Relaxed structures from a DFT study of TaCl5 adsorbed on Al-terminated Al3Ta(110) precovered with 17.9 Ta per nm²

They can include metastable forms and reference structures, such as a clean host or a free molecule. Learned potentials proposed many of the starting structures, and made any amorphous part.

A slab (Al66Cl5Ta44), relaxed in rev-vdW-DF2 with the first 48 atoms held:
115
Lattice="10.8783 0 0 -2.7196 12.8247 0 0 0 27.5" pbc="T T F"
Al 1.36 2.138 6
Al 4.079 2.138 6
Al 6.799 2.138 6
Al 9.518 2.138 6
Al -1.36 6.412 6
Al 1.36 6.412 6
Al 4.079 6.412 6
Al 6.799 6.412 6
Al -1.36 10.687 6
Al 1.36 10.687 6
Al 4.079 10.687 6
Al 6.799 10.687 6
Al 0 0 7.36
Ta 2.72 0 7.36
Al 5.439 0 7.36
Ta 8.159 0 7.36
Ta 0 4.275 7.36
Al 2.72 4.275 7.36
Ta 5.439 4.275 7.36
Al 8.159 4.275 7.36
Al 0 8.55 7.36
Ta 2.72 8.55 7.36
Al 5.439 8.55 7.36
Ta 8.159 8.55 7.36
Al 1.36 2.138 8.72
Al 4.079 2.138 8.72
Al 6.799 2.138 8.72
Al 9.518 2.138 8.72
Al -1.36 6.412 8.72
Al 1.36 6.412 8.72
Al 4.079 6.412 8.72
Al 6.799 6.412 8.72
Al -1.36 10.687 8.72
Al 1.36 10.687 8.72
Al 4.079 10.687 8.72
Al 6.799 10.687 8.72
Ta 0 0 10.079
Al 2.72 0 10.079
Ta 5.439 0 10.079
Al 8.159 0 10.079
Al 0 4.275 10.079
Ta 2.72 4.275 10.079
Al 5.439 4.275 10.079
Ta 8.159 4.275 10.079
Ta 0 8.55 10.079
Al 2.72 8.55 10.079
Ta 5.439 8.55 10.079
Al 8.159 8.55 10.079
Al 4.067 2.129 11.448
Al 6.8 2.14 11.447
Al -1.36 6.415 11.447
Al 1.359 6.422 11.42
Al 4.08 6.415 11.44
Al -1.36 10.676 11.435
Al 1.358 10.69 11.44
Al 1.356 2.131 11.527
Al 9.529 2.144 11.451
Al 6.795 6.41 11.472
Al 4.086 10.691 11.455
Al 6.799 10.68 11.456
Al 5.434 0.007 12.788
Ta 8.176 0.005 12.82
Ta 0.007 4.314 12.761
Al 2.705 4.251 12.758
Ta 5.423 4.266 12.809
Al 8.165 4.283 12.797
Al 5.439 8.549 12.829
Ta 8.147 8.531 12.817
Al -0.008 8.552 12.763
Ta 2.725 8.566 12.762
Al -2.708 12.817 12.769
Ta -0.008 12.788 12.786
Al 1.392 6.476 14.142
Al 3.99 2.109 14.171
Al 6.821 2.133 14.186
Al 9.644 2.149 14.172
Al 4.133 6.448 14.18
Al 9.49 6.457 14.199
Al -1.375 10.608 14.181
Al 1.411 10.659 14.174
Al 4.096 10.707 14.231
Al 6.801 6.398 14.305
Al 6.775 10.633 14.253
Al 1.385 2.131 15.136
Ta 2.763 4.413 15.434
Ta 5.491 0.058 15.505
Ta 8.174 4.206 15.526
Ta 0.036 8.555 15.473
Ta 8.167 12.682 15.458
Ta 0.028 4.469 15.564
Ta 2.77 8.537 15.633
Ta 5.452 8.542 15.618
Ta 0.031 12.617 15.605
Ta 8.147 0.078 15.693
Ta 5.447 4.146 15.684
Ta 8.137 8.54 15.787
Ta 9.926 2.1 16.918
Ta 3.713 2.182 16.925
Ta 6.893 2.223 17.038
Ta 1.395 10.613 17.023
Ta 4.098 6.374 17.051
Ta -1.304 6.492 17.099
Ta 1.392 6.57 17.069
Ta -1.328 10.522 17.145
Ta 4.069 10.733 17.056
Ta 6.846 6.189 17.168
Ta 6.822 10.834 17.18
Ta 1.412 0.808 17.72
Ta 1.369 3.517 17.702
Ta 6.85 8.504 18.716
Cl 5.209 6.524 19.243
Cl 5.174 10.483 19.247
Cl 8.452 6.513 19.291
Cl 8.443 10.469 19.341
Cl 6.777 8.495 21.149

A slab (Al66Cl5Ta44), relaxed in rev-vdW-DF2 with the first 48 atoms held:
115
Lattice="10.8783 0 0 -2.7196 12.8247 0 0 0 27.5" pbc="T T F"
Al 1.36 2.138 6
Al 4.079 2.138 6
Al 6.799 2.138 6
Al 9.518 2.138 6
Al -1.36 6.412 6
Al 1.36 6.412 6
Al 4.079 6.412 6
Al 6.799 6.412 6
Al -1.36 10.687 6
Al 1.36 10.687 6
Al 4.079 10.687 6
Al 6.799 10.687 6
Al 0 0 7.36
Ta 2.72 0 7.36
Al 5.439 0 7.36
Ta 8.159 0 7.36
Ta 0 4.275 7.36
Al 2.72 4.275 7.36
Ta 5.439 4.275 7.36
Al 8.159 4.275 7.36
Al 0 8.55 7.36
Ta 2.72 8.55 7.36
Al 5.439 8.55 7.36
Ta 8.159 8.55 7.36
Al 1.36 2.138 8.72
Al 4.079 2.138 8.72
Al 6.799 2.138 8.72
Al 9.518 2.138 8.72
Al -1.36 6.412 8.72
Al 1.36 6.412 8.72
Al 4.079 6.412 8.72
Al 6.799 6.412 8.72
Al -1.36 10.687 8.72
Al 1.36 10.687 8.72
Al 4.079 10.687 8.72
Al 6.799 10.687 8.72
Ta 0 0 10.079
Al 2.72 0 10.079
Ta 5.439 0 10.079
Al 8.159 0 10.079
Al 0 4.275 10.079
Ta 2.72 4.275 10.079
Al 5.439 4.275 10.079
Ta 8.159 4.275 10.079
Ta 0 8.55 10.079
Al 2.72 8.55 10.079
Ta 5.439 8.55 10.079
Al 8.159 8.55 10.079
Al 1.36 6.414 11.43
Al 4.075 6.405 11.442
Al 9.516 6.406 11.444
Al -1.359 10.684 11.426
Al 1.359 10.692 11.433
Al 4.082 10.695 11.442
Al 6.802 10.689 11.433
Al 1.36 2.139 11.525
Al 4.066 2.133 11.468
Al 6.8 2.144 11.462
Al 9.529 2.152 11.466
Al 6.796 6.4 11.46
Al 0.016 0.035 12.777
Al 5.439 0.024 12.782
Ta 8.179 0.019 12.809
Al 2.705 4.247 12.789
Ta -0.003 4.309 12.779
Ta 5.427 4.267 12.835
Al 8.161 4.269 12.827
Al -0.002 8.539 12.752
Al 5.435 8.535 12.773
Ta 8.15 8.53 12.78
Ta 2.722 8.562 12.774
Ta -0.003 12.79 12.792
Al -1.386 10.623 14.144
Al 1.398 10.659 14.146
Al 4.003 2.122 14.238
Al 6.797 2.149 14.25
Al 9.601 2.158 14.241
Al 4.112 6.445 14.188
Al 1.382 6.465 14.168
Al 9.492 6.451 14.192
Al 6.771 10.638 14.155
Al 4.081 10.704 14.191
Al 6.782 6.401 14.268
Al 1.369 2.113 15.16
Ta 2.75 4.412 15.491
Ta 0.03 8.579 15.458
Ta 5.419 8.574 15.48
Ta 8.12 12.65 15.468
Ta 2.732 12.812 15.485
Ta 8.116 4.282 15.609
Ta -0.019 4.451 15.597
Ta 0 12.573 15.611
Ta 8.157 0.001 15.658
Ta 8.155 8.543 15.662
Ta 2.754 8.566 15.654
Ta 5.466 4.231 15.766
Ta 3.688 2.12 17.021
Ta 9.911 2.111 17.02
Ta 6.801 10.675 17.03
Ta 4.027 10.793 17.038
Ta 6.819 2.017 17.095
Ta 4.082 6.404 17.057
Ta -1.279 6.505 17.079
Ta 1.387 6.599 17.074
Ta -1.392 10.516 17.148
Ta 1.346 10.592 17.066
Ta 6.865 6.554 17.159
Ta 1.357 0.737 17.727
Ta 1.356 3.489 17.715
Ta 6.65 4.261 18.672
Cl 5.121 2.155 19.052
Cl 8.447 2.361 19.055
Cl 8.403 6.109 19.253
Cl 5.131 6.279 19.273
Cl 6.634 4.096 21.087

A slab (Al66Cl5Ta44), relaxed in rev-vdW-DF2 with the first 48 atoms held:
115
Lattice="10.8783 0 0 -2.7196 12.8247 0 0 0 27.5" pbc="T T F"
Al 1.36 2.138 6
Al 4.079 2.138 6
Al 6.799 2.138 6
Al 9.518 2.138 6
Al -1.36 6.412 6
Al 1.36 6.412 6
Al 4.079 6.412 6
Al 6.799 6.412 6
Al -1.36 10.687 6
Al 1.36 10.687 6
Al 4.079 10.687 6
Al 6.799 10.687 6
Al 0 0 7.36
Ta 2.72 0 7.36
Al 5.439 0 7.36
Ta 8.159 0 7.36
Ta 0 4.275 7.36
Al 2.72 4.275 7.36
Ta 5.439 4.275 7.36
Al 8.159 4.275 7.36
Al 0 8.55 7.36
Ta 2.72 8.55 7.36
Al 5.439 8.55 7.36
Ta 8.159 8.55 7.36
Al 1.36 2.138 8.72
Al 4.079 2.138 8.72
Al 6.799 2.138 8.72
Al 9.518 2.138 8.72
Al -1.36 6.412 8.72
Al 1.36 6.412 8.72
Al 4.079 6.412 8.72
Al 6.799 6.412 8.72
Al -1.36 10.687 8.72
Al 1.36 10.687 8.72
Al 4.079 10.687 8.72
Al 6.799 10.687 8.72
Ta 0 0 10.079
Al 2.72 0 10.079
Ta 5.439 0 10.079
Al 8.159 0 10.079
Al 0 4.275 10.079
Ta 2.72 4.275 10.079
Al 5.439 4.275 10.079
Ta 8.159 4.275 10.079
Ta 0 8.55 10.079
Al 2.72 8.55 10.079
Ta 5.439 8.55 10.079
Al 8.159 8.55 10.079
Al 4.068 2.131 11.449
Al 6.801 2.137 11.435
Al 9.532 2.143 11.443
Al -1.361 6.411 11.447
Al 1.357 6.42 11.42
Al 4.082 6.419 11.442
Al -1.362 10.676 11.432
Al 1.354 10.692 11.438
Al 1.362 2.138 11.531
Al 6.795 6.415 11.47
Al 4.084 10.691 11.46
Al 6.799 10.676 11.457
Ta 2.711 8.567 12.748
Al 0.015 -0.001 12.755
Ta 8.177 0.002 12.818
Ta 0.015 4.316 12.781
Al 2.715 4.273 12.768
Ta 5.432 4.276 12.812
Al 8.172 4.277 12.785
Ta 8.151 8.53 12.797
Al 0 8.553 12.77
Ta -0.008 12.784 12.779
Al 2.712 12.822 12.791
Al 5.428 8.556 12.882
Al 1.371 6.472 14.145
Al 3.97 2.118 14.167
Al 6.789 2.133 14.151
Al 9.645 2.172 14.153
Al 9.46 6.435 14.199
Al 4.12 6.454 14.221
Al -1.411 10.623 14.178
Al 6.746 10.638 14.249
Al 1.382 10.664 14.183
Al 6.791 6.392 14.286
Al 4.078 10.718 14.278
Al 1.375 2.152 15.134
Ta 8.122 12.72 15.43
Ta 5.46 0.065 15.514
Ta 8.142 4.17 15.501
Ta 2.747 4.439 15.455
Ta -0.066 8.541 15.474
Ta 0.002 4.493 15.602
Ta 2.701 8.55 15.56
Ta -0.011 12.61 15.597
Ta 8.168 0.187 15.672
Ta 5.471 4.155 15.664
Ta 8.099 8.54 15.694
Ta 5.375 8.547 15.756
Ta 3.709 2.145 16.915
Ta 9.936 2.142 16.921
Ta 6.743 2.091 17.027
Ta 6.889 6.196 17.114
Ta 9.497 6.437 17.067
Ta -1.346 10.567 17.109
Ta 1.459 10.632 17.108
Ta 6.902 10.844 17.118
Ta 4.174 10.889 17.145
Ta 4.168 6.252 17.178
Ta 1.432 6.569 17.156
Ta 1.38 0.808 17.715
Ta 1.39 3.504 17.718
Ta 3.318 8.571 18.181
Cl 5.651 5.878 19.233
Cl -0.086 6.591 19.194
Cl 0.021 10.514 19.201
Cl 5.615 11.254 19.211
Cl 3.41 8.566 20.502
